Computed values

crystal, system, functional, shortest Mo-O distance (center to ligand) [Å], longest Mo-O distance (center to ligand) [Å], smallest O-Mo-O angle [degrees], largest O-Mo-O angle [degrees]
gaseous MoO2(OiPr)⁻, "singlet, anion of: isopropoxodioxomolybdenum", ωB97X-D3(BJ), 1.715, 1.913, 118, 122